Computed values

HfGeW2O10 (space group Pmm2) was studied in DFT (PBEsol), where its cell parameter a equals 3.735 Å, its lattice parameter b equals 7.373 Å, its lattice constant c equals 6.373 Å, its ρ equals 7.369 g/cc and its mean nearest-neighbor separation equals 1.849 Å.

Within DFT (r2SCAN), TiRu3O8 (space group C2/m, #12) (under uniaxial strain of -3% in the [001] direction) is found to have a cell parameter a of 9.239 Å, a lattice parameter b of 6.136 Å, a lattice constant c of 4.412 Å, a ρ of 6.361 g/cc, a mean nearest-neighbor separation of 1.936 Å and a shortest O–neighbor distance in the first coordination shell of 1.933 Å.